Relaxed structures from a DFT study of interstitial H at the (100) twin boundary in monoclinic HfO2

They can include metastable forms and reference structures, such as a clean host or a free molecule. Learned potentials proposed many of the starting structures, and made any amorphous part.

A periodic cell (96 Hf and 192 O atoms), relaxed in r2SCAN:
288
Lattice="10.3634 5.2949 0 0 10.5898 0 0 0 30.2967" pbc="T T T"
O 5.138 3.92 0.772
O 5.168 6.567 0.772
O 10.35 6.567 0.772
O 5.138 9.215 0.772
O 10.319 9.215 0.772
O 5.168 11.862 0.772
O 10.35 11.862 0.772
O 10.319 14.51 0.772
O 2.547 3.92 1.311
O 2.578 6.567 1.311
O 7.759 6.567 1.311
O 2.547 9.215 1.311
O 7.729 9.215 1.311
O 2.578 11.862 1.311
O 7.759 11.862 1.311
O 7.729 14.51 1.311
Hf 4.071 2.624 2.174
Hf 1.053 5.271 2.174
Hf 6.235 5.271 2.174
Hf 4.071 7.918 2.173
Hf 9.253 7.918 2.174
Hf 1.053 10.566 2.174
Hf 6.235 10.566 2.174
Hf 9.253 13.213 2.174
O 0.391 1.693 3.228
O 4.733 4.34 3.228
O 0.391 6.988 3.228
O 5.573 6.988 3.228
O 4.733 9.635 3.228
O 9.915 9.635 3.228
O 5.573 12.283 3.228
O 9.915 14.93 3.228
O 2.99 2.58 3.918
O 2.134 5.228 3.918
O 7.316 5.228 3.918
O 2.99 7.875 3.918
O 8.172 7.875 3.918
O 2.134 10.523 3.918
O 7.316 10.523 3.918
O 8.172 13.17 3.918
Hf 1.484 1.684 4.965
Hf 3.641 4.331 4.965
Hf 1.484 6.979 4.965
Hf 6.665 6.979 4.965
Hf 3.641 9.626 4.965
Hf 8.822 9.626 4.965
Hf 6.665 12.274 4.965
Hf 8.822 14.921 4.965
O 0.011 2.969 5.833
O 5.193 2.969 5.833
O 5.114 5.616 5.834
O 10.295 5.616 5.833
O 0.011 8.264 5.834
O 5.193 8.264 5.833
O 5.114 10.911 5.833
O 10.295 10.911 5.833
O 2.523 3.11 6.354
O 2.602 5.757 6.354
O 7.783 5.757 6.354
O 2.523 8.404 6.354
O 7.705 8.404 6.354
O 2.601 11.052 6.354
O 7.783 11.052 6.354
O 7.705 13.699 6.354
Hf 1.049 4.395 7.223
Hf 6.231 4.395 7.222
Hf 4.075 7.043 7.223
Hf 9.257 7.043 7.222
Hf 1.049 9.69 7.222
Hf 6.231 9.69 7.223
Hf 4.075 12.338 7.222
Hf 9.257 12.338 7.223
O 0.405 0.855 8.264
O 4.72 3.502 8.263
O 0.405 6.15 8.264
O 5.587 6.15 8.264
O 4.72 8.797 8.264
O 9.901 8.797 8.264
O 5.587 11.445 8.263
O 9.901 14.092 8.264
O 2.996 1.734 8.968
O 2.129 4.381 8.968
O 7.31 4.381 8.968
O 2.996 7.029 8.968
O 8.178 7.029 8.968
O 2.129 9.676 8.968
O 7.31 9.676 8.968
O 8.178 12.323 8.969
Hf 1.484 0.841 10.009
Hf 3.64 3.488 10.009
Hf 1.484 6.136 10.009
Hf 6.666 6.136 10.009
Hf 3.64 8.783 10.009
Hf 8.822 8.783 10.009
Hf 6.666 11.431 10.009
Hf 8.822 14.078 10.009
O 0.011 2.126 10.878
O 5.114 4.774 10.878
O 0.011 7.421 10.878
O 5.192 7.421 10.878
O 5.114 10.069 10.877
O 10.296 10.069 10.878
O 5.193 12.717 10.877
O 10.296 15.364 10.878
O 2.523 2.267 11.398
O 2.602 4.914 11.398
O 7.784 4.914 11.398
O 2.523 7.562 11.398
O 7.705 7.562 11.398
O 2.602 10.209 11.398
O 7.784 10.209 11.398
O 7.704 12.857 11.399
Hf 1.05 3.552 12.267
Hf 6.231 3.552 12.266
Hf 4.075 6.2 12.266
Hf 9.257 6.199 12.266
Hf 1.05 8.847 12.266
Hf 6.232 8.847 12.266
Hf 4.075 11.495 12.266
Hf 9.256 11.495 12.266
O 4.726 2.655 13.313
O 0.4 5.303 13.314
O 5.582 5.303 13.314
O 4.725 7.951 13.313
O 9.907 7.951 13.314
O 0.4 10.598 13.314
O 5.582 10.598 13.314
O 9.906 13.246 13.314
O 2.142 3.543 14.003
O 2.983 6.191 14.004
O 8.165 6.191 14.003
O 2.142 8.838 14.004
O 7.324 8.838 14.004
O 2.982 11.486 14.003
O 8.165 11.485 14.004
O 7.324 14.133 14.004
Hf 3.645 2.613 15.057
Hf 1.48 5.261 15.057
Hf 6.662 5.26 15.057
Hf 3.645 7.908 15.057
Hf 8.826 7.908 15.057
Hf 1.48 10.555 15.058
Hf 6.662 10.555 15.058
Hf 8.826 13.203 15.057
O 5.138 3.964 15.92
O 5.169 6.612 15.92
O 10.35 6.612 15.92
O 5.138 9.259 15.92
O 10.32 9.259 15.92
O 5.169 11.906 15.92
O 10.35 11.907 15.92
O 10.319 14.554 15.92
O 2.578 1.317 16.459
O 2.547 3.964 16.459
O 7.729 3.964 16.459
O 2.578 6.612 16.459
O 7.76 6.612 16.459
O 2.547 9.259 16.459
O 7.729 9.259 16.459
O 7.76 11.907 16.459
Hf 1.054 2.613 17.321
Hf 4.071 5.261 17.321
Hf 9.253 5.261 17.321
Hf 1.054 7.908 17.321
Hf 6.235 7.908 17.321
Hf 4.071 10.556 17.321
Hf 9.253 10.556 17.321
Hf 6.236 13.203 17.322
O 0.393 0.895 18.375
O 4.733 3.543 18.376
O 0.392 6.191 18.376
O 5.574 6.191 18.376
O 4.732 8.838 18.375
O 9.914 8.838 18.375
O 5.574 11.486 18.375
O 9.914 14.133 18.376
O 2.134 2.656 19.066
O 2.991 5.304 19.066
O 8.173 5.304 19.066
O 2.134 7.951 19.066
O 7.315 7.951 19.066
O 2.991 10.599 19.065
O 8.173 10.599 19.066
O 7.315 13.246 19.066
Hf 1.484 0.905 20.113
Hf 3.641 3.553 20.113
Hf 1.484 6.2 20.113
Hf 6.666 6.2 20.113
Hf 3.641 8.847 20.113
Hf 8.822 8.848 20.113
Hf 6.666 11.495 20.113
Hf 8.823 14.142 20.113
O 0.011 4.915 20.981
O 5.193 4.915 20.981
O 5.114 7.562 20.981
O 10.296 7.562 20.981
O 0.011 10.21 20.981
O 5.193 10.21 20.981
O 5.114 12.857 20.981
O 10.295 12.857 20.981
O 2.601 2.127 21.502
O 2.523 4.774 21.502
O 7.705 4.774 21.502
O 2.602 7.422 21.502
O 7.783 7.422 21.502
O 2.523 10.069 21.501
O 7.705 10.069 21.502
O 7.783 12.717 21.502
Hf 1.049 3.489 22.37
Hf 6.231 3.489 22.37
Hf 4.075 6.136 22.37
Hf 9.257 6.136 22.37
Hf 1.05 8.783 22.37
Hf 6.231 8.784 22.37
Hf 4.075 11.431 22.37
Hf 9.257 11.431 22.37
O 0.405 1.734 23.411
O 4.72 4.382 23.411
O 0.405 7.029 23.411
O 5.587 7.029 23.411
O 4.72 9.677 23.411
O 9.902 9.677 23.411
O 5.587 12.324 23.411
O 9.901 14.971 23.411
O 2.129 3.502 24.116
O 2.996 6.15 24.116
O 8.177 6.15 24.116
O 2.129 8.797 24.116
O 7.311 8.797 24.116
O 2.995 11.445 24.116
O 8.177 11.445 24.116
O 7.311 14.092 24.116
Hf 1.484 1.748 25.157
Hf 3.64 4.395 25.157
Hf 1.484 7.043 25.157
Hf 6.666 7.043 25.157
Hf 3.64 9.69 25.157
Hf 8.822 9.69 25.157
Hf 6.666 12.338 25.157
Hf 8.822 14.985 25.157
O 0.01 0.462 26.026
O 5.114 3.11 26.026
O 0.01 5.757 26.026
O 5.192 5.757 26.026
O 5.114 8.405 26.026
O 10.296 8.405 26.026
O 5.192 11.052 26.026
O 10.296 13.7 26.026
O 2.602 2.969 26.546
O 2.523 5.617 26.546
O 7.705 5.617 26.546
O 2.602 8.264 26.546
O 7.783 8.264 26.546
O 2.523 10.912 26.546
O 7.705 10.912 26.546
O 7.783 13.559 26.546
Hf 1.05 4.331 27.415
Hf 6.231 4.332 27.415
Hf 4.075 6.979 27.415
Hf 9.256 6.979 27.415
Hf 1.05 9.626 27.415
Hf 6.231 9.626 27.415
Hf 4.075 12.274 27.415
Hf 9.256 12.274 27.415
O 0.4 2.581 28.462
O 4.725 5.228 28.462
O 9.906 5.228 28.462
O 0.4 7.876 28.462
O 5.581 7.875 28.462
O 4.725 10.523 28.462
O 9.906 10.523 28.462
O 5.581 13.171 28.462
O 2.982 1.693 29.152
O 2.142 4.34 29.152
O 7.324 4.34 29.152
O 2.982 6.988 29.152
O 8.164 6.988 29.152
O 2.142 9.635 29.152
O 7.324 9.635 29.152
O 8.164 12.283 29.152
Hf 1.48 2.624 30.206
Hf 3.644 5.271 30.206
Hf 8.826 5.271 30.206
Hf 1.48 7.918 30.206
Hf 6.662 7.918 30.206
Hf 3.644 10.566 30.206
Hf 8.826 10.566 30.206
Hf 6.662 13.213 30.206
